Simulation summary

formula	symmetry	case	functional	remark	result
TiSi2O6	C2	Ag substituting for Ti, 1 in 4	PBE	-	total spin magnetic moment of the cell 1 Bohr magnetons; highest spin magnetic moment among all atomic sites 0.180 Bohr magnetons
cubic calcium zirconate	-	point defect Nb_Zr, 25% Nb	PBE	doubtful	total spin magnetic moment of the cell 0.118 Bohr magnetons; highest spin magnetic moment among all atomic sites 0.052 Bohr magnetons
B3 zinc oxide	-	point defect N_O, 6.25% N	r2SCAN	-	total spin magnetic moment of the cell 1 Bohr magnetons; highest spin magnetic moment among all atomic sites 0.298 Bohr magnetons
Sc2GaAlO6 (scandium gallium aluminum oxide)	R3, #146	neutral point defect V_Al, 40-atom cell	r2SCAN	-	total spin magnetic moment of the cell 3 Bohr magnetons; highest spin magnetic moment among all atomic sites 0.485 Bohr magnetons
GeSi2N4	P2_1/m, #11	neutral point defect Cu_i, 28-atom cell	PBE	doubtful: the moment doesn't fit the electron count, so bands are partly filled on this k-mesh	total spin magnetic moment of the cell 0.541 Bohr magnetons; highest spin magnetic moment among all atomic sites 0.148 Bohr magnetons
Al2PAs	P3m1	neutral As vacancy (site 2 of 2), 32-atom cell	PBE	doubtful: the moment doesn't fit the electron count, so bands are partly filled on this k-mesh	total spin magnetic moment of the cell 0.777 Bohr magnetons; highest spin magnetic moment among all atomic sites 0.047 Bohr magnetons
Al2TeSe	P6_3mc, #186	point defect As_Se, 1 in 8	r2SCAN+D3(BJ)	doubtful: the moment doesn't fit the electron count, so bands are partly filled on this k-mesh	total spin magnetic moment of the cell 0.558 Bohr magnetons; highest spin magnetic moment among all atomic sites 0.078 Bohr magnetons
cubic SrTiO3	Pm-3m	neutral Ti vacancy, 35-atom cell	PBEsol	doubtful	total spin magnetic moment of the cell 3.998 Bohr magnetons
InAl2N3 (indium aluminum nitride)	P2_1, #4	point defect Sn_In, 1 in 4	PBE	doubtful	total spin magnetic moment of the cell 0.117 Bohr magnetons; highest spin magnetic moment among all atomic sites 0.019 Bohr magnetons
Ge3Si3N8	P31c, #159	neutral point defect V_N (next to 1 Ge and 2 Si), 28-atom cell	LDA	doubtful	total spin magnetic moment of the cell 0.496 Bohr magnetons; highest spin magnetic moment among all atomic sites 0.079 Bohr magnetons
Ta2VO6	P42/mnm	Rh substituting for V, 1 in 4	PBEsol	not the ground state; doubtful: the moment doesn't fit the electron count, so bands are partly filled on this k-mesh	total spin magnetic moment of the cell 9.331 Bohr magnetons; highest spin magnetic moment among all atomic sites 2.132 Bohr magnetons
WSSe	P-6m2	neutral W vacancy (next to 6 Se), 24-atom cell	PBE+D3(BJ)	doubtful	total spin magnetic moment of the cell 0.110 Bohr magnetons; highest spin magnetic moment among all atomic sites 0.010 Bohr magnetons
Ge11Si	P3m1, #156	neutral point defect V_Ge (site 6 of 11), 48-atom cell	PBE0	doubtful	total spin magnetic moment of the cell 0.001 Bohr magnetons
rutile germanium dioxide	P4_2/mnm, #136	point defect N_O, 1 in 16	PBEsol	-	total spin magnetic moment of the cell 1 Bohr magnetons; highest spin magnetic moment among all atomic sites 0.299 Bohr magnetons
CoAl (cobalt aluminide)	R-3m, #166	neutral point defect Al_Co, 32-atom cell	PBEsol	doubtful	total spin magnetic moment of the cell 7.149 Bohr magnetons
Mg4SnGeSi2N8	P1, #1	point defect Ga_Si (site 1 of 2), 1 in 4	r2SCAN	-	total spin magnetic moment of the cell 1 Bohr magnetons; highest spin magnetic moment among all atomic sites 0.239 Bohr magnetons